Calculated properties

LDA on r2SCAN+rVV10 geometries gives a freestanding (101)-oriented tetragonal HfO2 (P42/nmc) thin film with a thickness of 6 cation layers (indexing cell: 3.6 × 3.6 × 5.2 Å, surfaces: bare, defects per 45 Å² cell: 2 Lu_Hf and 1 V_O, dopant position: second cation layer) (remark: the same calculation in r2SCAN+rVV10 missed its lab check; the doped film is only metastable; includes the doped film's leaving its phase with the dopants in the middle) a segregation energy from the film's middle (negative if favorable) of -0.245 eV per Lu.